DFT results

| crystal | symmetry | theory | remark | result |
|---|---|---|---|---|
| YAsO2S | P3m1 | DFT-PBEsol | - | harmonic average of the effective mass of holes over crystal directions 0.753 m_e |
| BAl3P3As | Pm | DFT-PBEsol | - | harmonic average of the effective mass of holes over crystal directions 0.360 m_e; G_H 51.63 GPa; VRH-averaged elastic modulus E 130.5 GPa; Poisson's ratio (Voigt–Reuss–Hill average) 0.264; Vickers hardness H_V from an empirical formula 7.796 GPa |
| NaCdTeI | R3m | mTASK | doubtful | harmonic average of the effective mass of holes over crystal directions 0.459 m_e |
| cubic Zn3PbTe4 | P-43m, no. 215 | DFT-r2SCAN | doubtful: the gap is so narrow that the bands may be inverted | harmonic average of the effective mass of holes over crystal directions 0.517 m_e |
| Ag2CuTaTe4 | P-42m | DFT-r2SCAN | - | harmonic average of the effective mass of holes over crystal directions 0.611 m_e |
| tetragonal ordered Sc0.5Ga0.25Al0.25N | I-4, no. 82 | DFT-PBEsol | - | harmonic average of the effective mass of holes over crystal directions 2.643 m_e; G_H 55.99 GPa; VRH-averaged elastic modulus E 151.1 GPa; elastic stiffness constant C11 219.8 GPa; elastic stiffness constant C12 139.7 GPa |
| Mg2PbSiP4 | I-4 | rVV10 | - | harmonic average of the effective mass of holes over crystal directions 0.299 m_e |
| tetragonal LiSr2NTe | P4/mmm, no. 123 | DFT-HSE06 | doubtful | harmonic average of the effective mass of holes over crystal directions 0.391 m_e |
| orthorhombic Ca2CdS3 | Immm, no. 71 | r2SCAN+D3(BJ)-ATM | doubtful | harmonic average of the effective mass of holes over crystal directions 0.653 m_e |
| ScInN2 | P4/nmm | DFT (LDA) | - | harmonic average of the effective mass of holes over crystal directions 0.486 m_e |
| tetragonal Ba2AlO3Cl | P4/nmm, no. 129 | r2SCAN+D3(BJ) | - | harmonic average of the effective mass of holes over crystal directions 1.544 m_e |
| rhombohedral Sr2TeI2 | R-3m, no. 166 | DFT (LDA) | - | harmonic average of the effective mass of holes over crystal directions 0.530 m_e |
| orthorhombic K2Li2TiTe4 | C222, no. 21 | rev-vdW-DF2 | - | harmonic average of the effective mass of holes over crystal directions 0.583 m_e |
| monoclinic HfSn2PtS8 | C2/m, no. 12 | DFT (LDA) | - | harmonic average of the effective mass of holes over crystal directions 0.895 m_e |
| tetragonal NaLi2VO4 | I-42m, no. 121 | DFT-PBEsol | - | harmonic average of the effective mass of holes over crystal directions 3.223 m_e; G_H 24.70 GPa; VRH-averaged elastic modulus E 64.17 GPa; elastic stiffness constant C11 126.5 GPa; elastic stiffness constant C12 36.73 GPa |
| tetragonal Li2RaSnSe4 | I-42m, no. 121 | DFT-r2SCAN | - | harmonic average of the effective mass of holes over crystal directions 0.838 m_e |
| rhombohedral Sc2CaSnO6 | R3, no. 146 | DFT-r2SCAN | - | harmonic average of the effective mass of holes over crystal directions 2.681 m_e |
| Cs2K2BeAs2 | R-3m | HISS | - | harmonic average of the effective mass of holes over crystal directions 1.461 m_e; G_H 3.96 GPa; VRH-averaged elastic modulus E 10.92 GPa; elastic stiffness constant C11 25.30 GPa; elastic stiffness constant C12 9.86 GPa; elastic stiffness constant C13 8.14 GPa |
| MgZnSe2 | R-3m | HISS | doubtful | harmonic average of the effective mass of holes over crystal directions 0.510 m_e |
| tetragonal Na2Ca2SbBi | P4mm, no. 99 | PBEsol+D3(BJ) | doubtful | harmonic average of the effective mass of holes over crystal directions 0.967 m_e |
| BeCdHgTe3 | Cm | TM | - | harmonic average of the effective mass of holes over crystal directions 0.208 m_e |
| tetragonal ordered In0.5Al0.5Sb0.75As0.25 | P-4m2, no. 115 | mTASK | - | harmonic average of the effective mass of holes over crystal directions 0.179 m_e |
| Al4BiAsSb2 | R3m | mBEEF | - | harmonic average of the effective mass of holes over crystal directions 0.169 m_e |
| Ga7AlSe8 | P3m1 | DFT (LDA) | - | harmonic average of the effective mass of holes over crystal directions 0.252 m_e |